(2×1) reconstruction of clean Si(001), band of the Ge-O stretch of OH bonded to Ge (one mode per cell) at the reacting site after the step H2O(g) → OH* + H* (at neighbouring atoms of two dimers in one row (bare Ge and bare Ge)), 2.4 nm² cell by r2SCAN+rVV10 (remark: the product may have lower forms) → harmonic wavenumber 646 cm-1, harmonic wavenumber with D in place of H 629 cm-1
Ga on Hf's site near the interface of amorphous HfO2 on amorphous In3GaZn2O8, 2.0 Å into the amorphous HfO2 from interface 2, at a site bonded to 7 O by HISS (remark: one site in one model; a metastable level in HSE06; the same calculation in HSE06 missed its lab check) → transition level above valence band of amorphous In3GaZn2O8 (0/-1) 1.34 eV
F-decorated regular Ge-Ge bond near the Ge(001)/nitrided GeO2 interface, 1.1 Å into the Ge from interface 2 by r2SCAN meta-GGA (remark: one site in one model; not checked against measurements) → binding energy (positive if bound) relative to interstitial F 7.0 Å into the Ge (Fermi level at the VBM of Ge) 0.83 eV, binding energy (positive if bound) relative to interstitial F 7.0 Å into the Ge (Fermi level at mid-gap of Ge) 0.56 eV
the reaction TiCl4* → TiCl3* + Cl* on Al-terminated Al3Ti(110) precovered with 5.7 C2H5 per nm², 1.4 nm² cell by optB88-vdW//rev-vdW-DF2 (remark: the same calculation in rev-vdW-DF2 missed its lab check on clean surfaces' barriers; the program warned about an electronic state; the layer rearranges into a higher form than its reference, and a lower one may exist; only an estimate, as no saddle converged; it binds differently on the clean surface) → energy of the transition state less that on the clean surface, both relative to the gas 2.62 eV
tetragonal ZrAl3 in I4/mmm, tetragonal, D023 structure, in tension along [100], other stresses relaxed by r2SCAN meta-GGA (remark: past the first instability in r2SCAN) → lowest phonon frequency (over a small supercell's wavevectors without the translations, negative if imaginary, at 12.5% tensile strain) -0.39 THz, lowest phonon frequency (over a small supercell's wavevectors without the translations, negative if imaginary, at 15% tensile strain) -1.06 THz, lowest phonon frequency (over a small supercell's wavevectors without the translations, negative if imaginary, at 17.5% tensile strain) -1.13 THz
α-Al2O3, Ca_Al–Ca_Al pair, charge -1, spin 1/2, about C1 symmetry, nucleus: O with 4 Al at 1.85 to 1.97 Å, 4.96 Å from the atom with the most spin by HSE06 hybrid DFT → isotropic ¹⁷O hyperfine coupling a -2.99 MHz, axial ¹⁷O hyperfine coupling b (A∥ = a + 2b) -3.03 MHz, quadrupole coupling eQVzz/h of ¹⁷O 2.34 MHz, field-gradient asymmetry η 0.47, net spin on the atom (in its Voronoi cell) 0.016 electrons, net p spin on the atom (in its PAW sphere) 0.014 electrons
zinc-blende SiGe in F-43m, interstitial Cr, an ordered alloy, charge +1, spin 5/2, about Td symmetry, nucleus: Cr with 4 Si at 2.51 Å and 6 Ge at 2.81 to 2.82 Å, part of the defect and with the most spin by PBEsol on HSE06 geometries → net spin on the atom (in its Voronoi cell) 3.544 electrons
argutite (GeO2), Ir_Ge center, charge 0, spin 1/2, about D2h symmetry, nucleus: O with 2 Ge at 1.86 to 1.89 Å and 1 Ir at 1.97 Å, 1.97 Å from the atom with the most spin, mean of 4 alike by PBEsol on HSE06 geometries → isotropic ¹⁷O hyperfine coupling a -2.08 MHz, axial ¹⁷O hyperfine coupling b (A∥ = a + 2b) -7.36 MHz, quadrupole coupling eQVzz/h of ¹⁷O 7.87 MHz, net spin on the atom (in its Voronoi cell) 0.044 electrons